Simulation summary

Crystal; Space group; Case; Theory; Remark; Substitution energy [eV]
Sn2Ge5Si5; Pm; Sb_Si (site 3 of 5), sublattice concentration 1/10; SCAN; doubtful: it includes the strain energy of another functional's geometry; 0.61
face-centered cubic Ru; -; Co_Ru, sublattice concentration 1/27; PBEsol; doubtful: it includes the strain energy of another functional's geometry; 0.28